Compound, Symmetry, System, Method, Result
Sc2Ti2MoIn, P4/mmm, -, PBEsol, magnetic moment 0.00 μB/atom
PrNdW2N6, Pc, -, r2SCANh, density 9.65 g/cm³; energy above competing phases 4 meV/atom
Ba2AlSbTe5, Pnma, -, HSE06, computed least direct gap 2.04 eV
Cu3Ge15O26, Pm, (001) facet, PBEsol, surface energy 0.42 J/m2